Crystal	Space group	System	Theory	Remark	Result
amorphous In-Ga-Zn oxide (In:Ga:Zn = 3:1:1)	-	Zn atom (bonded to 4 O; 3.74 Å from the defect) at interstitial H (charge -1; as a hydroxyl; nearest metals In at 2.6 Å, In at 2.6 Å, In at 3.2 Å, Ga at 3.3 Å and Zn at 3.7 Å)	HSE06 on r²SCAN geometries	such values missed their lab check; a learned potential made the glass; metals trap two of the electrons, and in HSE06 such forms are almost never as stable as charge +1	QCC C_Q for Zn-67 33.3 MHz
gas-phase dissociative ionization e⁻ + HfH(vinyl)3 → HfH(vinyl)2 + C2H3⁺ + 2 e⁻	-	-	PBE0-D3(BJ)//ωB97X-D3(BJ)	not checked against measurements	thermochemical threshold at 0 K 12.38 eV
alpha-Al2O3	R-3c	Cr on Al's site, net spin 3 μB at charge 0 and 4 μB at charge -1	HISS	such values missed their lab check	E_rel (q = 0, from the q = -1 geometry) 1.72 eV; Huang–Rhys factor in charge state 0, starting from the geometry of charge state -1 24; 1D effective phonon energy ħΩ, charge 0, 0/-1 CCD 66 meV; E_rel (q = -1, from the q = 0 geometry) 1.74 eV; Huang–Rhys factor in charge state -1, starting from the geometry of charge state 0 26; 1D effective phonon energy ħΩ, charge -1, 0/-1 CCD 61 meV
rhombohedral scandium iridium silicide (ScIr₃Si₇)	R-3c	crystal structure from r2SCAN	r²SCAN with spin–orbit coupling + Boltzmann transport with a constant mean free path	not checked against measurements; its Fermi surface is small, so slight doping could change this greatly	orbital MR (B ⊥ I, Bλ = 100 T nm, three-axis average) 2.2 %; orbital MR (B ⊥ I, Bλ = 1000 T nm, three-axis average) 160 %; orbital magnetoresistance with field parallel to current (average of three axes, B times mean free path = 100 T nm) 0.40 %; orbital magnetoresistance with field parallel to current (average of three axes, B times mean free path = 1000 T nm) 9.9 %
the gas-phase reaction WO2 → WO + O	-	-	a collision-limit estimate on PBE0-D3(BJ)	not checked against measurements; spin-orbit coupling is treated only roughly; a ground state's spin is unsure	maximum possible log10 k∞ at 200 °C, k∞ in s⁻¹ -55.5; maximum possible log10 k∞ at 300 °C, k∞ in s⁻¹ -42.9; maximum possible log10 k∞ at 400 °C, k∞ in s⁻¹ -34.1
bare Cu(111)	-	tricarbonyl(trimethylenemethane)ruthenium adsorbed on a full inhibitor layer of butanethiol (bound by BuSH → C4H9S* + ½ H2; 6.1 per nm²), 1.48 nm² cell	r²SCAN+rVV10	-	closest approach of the molecule's O to any inhibitor H atom 2.73 angstrom; precursor Ru height above the top non-hydrogen atom of the undisturbed layer 4.0 angstrom; total Bader charge of the adsorbed molecule -0.02 e
peroxide defect formed by hole self-trapping (charge state +2) in low-density a-InGaZnO₄ (5.53 g/cm³)	-	on atoms within a few Å of an O site at the top of the valence band, originally bonded to Ga at 2.00 Å, Zn at 2.06 Å, In at 2.08 Å, In at 2.16 Å	r2SCAN	a learned potential made the glass; not checked against measurements, and a related check on crystals missed; one site in one model; includes a lasting rearrangement of the glass; the holes would rather be in the valence band	(2+/0) defect level below the bottom of the conduction band 1.67 eV; (2+/0) defect level above the top of the valence band -0.28 eV
W(N(CH3)2) adsorbed on Si-terminated tetragonal WSi2(112)	-	-	rev-vdW-DF2	-	net Bader charge of the adsorbate 0.24 e; adsorption-induced work function change at a coverage of one adsorbate per 1.24 nm² -0.81 eV; highest harmonic wavenumber of the adsorbate 3022 1/cm
OH-covered monoclinic HfO₂(-111) (2.3 terminal OH nm⁻², 2.3 bridging OH nm⁻², 2.3 H₂O nm⁻²)	-	band of the bend of OH bonded to two Hf (the higher in wavenumber of 2 such; 3 modes per cell), A_cell = 1.3 nm²	PBEsol	such values missed their lab check in r2SCAN+rVV10	harmonic vibrational frequency (intensity-weighted average) 946 1/cm
the reaction 4/3 Al(C2H5)3(g) + NiCp(NO)(g) → NiAl(s) + 1/3 AlCp(g) + 2/3 CpH(g) + 4 C2H4(g) + 5/3 H2(g) + NO(g)	-	-	optB88-vdW//rev-vdW-DF2	this method missed its lab check, putting depositions too far uphill	ΔE_rxn (electronic) 3.50 eV; ΔrG at 200 °C, pi = 1 bar for every gas -0.46 eV; ΔrG at 300 °C, pi = 1 bar for every gas -1.16 eV; ΔrG at 400 °C, pi = 1 bar for every gas -1.86 eV
gas-phase dissociative ionization e⁻ + ZnEt(nPr) → ZnEt + nPr⁺ (rearranged) + 2 e⁻	-	-	ωB97M-V//ωB97X-D3(BJ)	not checked against measurements	thermochemical threshold at 0 K 9.95 eV
body-centered cubic tantalum metal	-	complex of a lattice vacancy and a substitutional Sn atom, lowest-energy state along the hop path	PBEsol	a rival form or path lies close; this method missed its lab check	lowest principal elastic dipole moment (positive sign: defect expands the lattice) -7.7 eV; intermediate eigenvalue of the elastic dipole tensor (positive for lattice expansion) -5.9 eV; largest principal value of the elastic dipole tensor (positive for lattice expansion) -5.9 eV
H + Mn system (two neutral atoms in free space)	-	lowest state found, E(AB) − E(A) − E(B)	scalar-relativistic CCSD(T)	not checked against measurements; less sure, as one determinant describes the pair poorly	interaction potential at an internuclear distance of 1.1 Å 1.771 eV; interaction potential at an internuclear distance of 1.2 Å 0.428 eV; interaction potential at an internuclear distance of 1.3 Å -0.423 eV
amorphous Si3N4 with 4.3 NH2 and 4.3 NH per nm²	-	reaction Mo(CO)6 → MoC6O6(NH2)* (in which the surface's Si-N bond parts, with what it took from the surface in brackets) at a full inhibitor layer of benzenethiol (bound by PhSH + NH2* → C6H5S* + NH3; 3.4 per nm²), 1.16 nm² cell	optB88-vdW//r²SCAN+rVV10	not checked against measurements; its edge-sharing tetrahedra may be unusually reactive; one patch of a glass that a learned potential made; the slab has a lower form	ΔE‡ relative to the separated reactants 2.41 eV; reaction barrier from the adsorbed state 2.99 eV; ΔETS = ETS(with inhibitor) − ETS(without inhibitor), best site on each surface 1.50 eV; reaction energy with the products still adsorbed, referenced to the separated reactants 0.73 eV
gaseous SeO2Cl	-	name: chlorodioxoselenium	ωB97M-V//ωB97X-D3(BJ)	spin-contaminated	E(cation, rearranged minimum) − E(cation, neutral geometry) -1.72 eV
adsorbed Cu monomer on compressively strained Ti(0001) (1.5%, biaxial)	-	-	transition-state theory on RPBE with PBEsol's prefactor	not checked against measurements; only a scale, as the barrier is under 3 kT	site-to-site jump frequency per path along the easiest direction at 25 °C 1.2e+12 s⁻¹; site-to-site jump frequency per path along the easiest direction at 100 °C 1.4e+12 s⁻¹; site-to-site jump frequency per path along the easiest direction at 250 °C 1.6e+12 s⁻¹; site-to-site jump frequency per path along the easiest direction at 400 °C 1.7e+12 s⁻¹